Computed values

AgHg2InTe3Se (Cm) | r²SCAN | mass density: 6.783 g/cc | mean distance to the closest neighbouring atom: 2.717 angstrom | a-axis length: 9.136 angstrom | lattice parameter b: 9.119 angstrom | unit-cell edge length c: 7.815 angstrom | lattice angle β of the conventional cell: 125.3 deg